cadmium monoxide (CdO) (No. 160) | r2SCAN | calculated density: 6.456 g/cm3 | avg. NN distance r$_{NN}$: 2.203 Å | cell parameter a: 3.633 Å | c-axis lattice parameter: 26.01 Å | minimum pair distance r$_{min}$ around Cd sites: 2.202 Å [experiment: CdO (rock-salt, Fm-3m): density 8.15 g/cm³]
AlPd2Cu (Fm-3m) | r2SCAN | calculated density: 9.274 g/cm3 | avg. NN distance r$_{NN}$: 2.603 Å | cell parameter a: 6.012 Å | ⟨d⟩ from the Al site to its 8 NNs: 2.603 Å
Ta3Se2 (I4/mmm) | rVV10 | calculated density: 11.48 g/cm3 | avg. NN distance r$_{NN}$: 2.768 Å | cell parameter a: 3.423 Å | avg. 1NN shell distance (Ta site): 2.982 Å
AlCu$_3$ (No. 123) | r2SCAN | calculated density: 7.478 g/cm3 | avg. NN distance r$_{NN}$: 2.556 Å | cell parameter a: 3.614 Å | c-axis lattice parameter: 3.699 Å | ⟨d⟩ from the Al site to its 12 NNs: 2.576 Å